DFT results

r2SCAN+U+rVV10 gives CsCo2ScCl8 (C2/m) a volume of 27.9 Å³/atom.

DFT-r2SCAN predicts that tetragonal Sc5Co4Rh intermetallic (P4/mmm, tetragonal) has a volume of 15.7 Å³/atom.